## Bi2Sb2Se3Te3, nanosheet, -1.6% biaxial strain in its plane
DFT (LDA) results
strain energy: 4.133 meV/atom
mean in-plane 2D stress (positive = tensile): -1.436 N/m

## FeO6Pb2Ta (P4/mmm, No. 123), +1.6% biaxial strain in the (001) plane
DFT (r2SCAN) results
remark: not the ground state; doubtful
strain energy: 6.834 meV/atom
mean biaxial stress (tension positive): 5.213 GPa

## AlAs4In6Sb3 (R3m, No. 160), -2% biaxial strain in the (0001) plane
PET-OMat-S (machine-learned potential) results
strain energy: 7.637 meV/atom
mean biaxial stress (tension positive): -1.978 GPa

## NbSi6W2 (Fmmm, No. 69), +1% uniaxial strain along [001]
CHGNet 0.3.0 (machine-learned potential) results
strain energy: 0.713 meV/atom
σ (uniaxial, tension positive): 1.634 GPa

## CdO3Zn2 (Cmc21, No. 36), +3% biaxial strain in the (001) plane
DFT (PBE) results
strain energy: 12.01 meV/atom
mean biaxial stress (tension positive): 4.530 GPa

## stannite-type CuGaS4Zn2, +1.5% uniaxial strain along [001], other dimensions held
PET-OMat-S (machine-learned potential) results
strain energy: 1.409 meV/atom
σ (uniaxial, tension positive): 1.502 GPa

## AlAsNi2 (Pmc21, No. 26), -2% biaxial strain in the (010) plane
PET-OMat-S (machine-learned potential) results
strain energy: 6.186 meV/atom
mean biaxial stress (tension positive): -3.744 GPa

## CdHgZnS3 (P3m1), +1% biaxial strain in the (0001) plane
Stillinger-Weber (force field) results
strain energy: 1.995 meV/atom
mean biaxial stress (tension positive): 1.357 GPa

## Br3Ca2Cl (Pm, No. 6), +2.4% uniaxial strain along [001], other dimensions held
MACE-MPA-0 (machine-learned potential) results
strain energy: 1.865 meV/atom
σ (uniaxial, tension positive): 0.752 GPa

## hexagonal Br3CdCs, -1% uniaxial strain along [11-20]
PBE+D3(BJ) results
strain energy: 0.288 meV/atom
σ (uniaxial, tension positive): -0.287 GPa

## ZnGeN2 (R3m), -2% uniaxial strain along [0001]
DFT (PBE) results
strain energy: 3.950 meV/atom
σ (uniaxial, tension positive): -5.290 GPa

## CoHfNiSi2 (I-4m2, No. 119), +1.2% biaxial strain in the (001) plane
PET-OMat-S (machine-learned potential) results
strain energy: 2.594 meV/atom
mean biaxial stress (tension positive): 2.451 GPa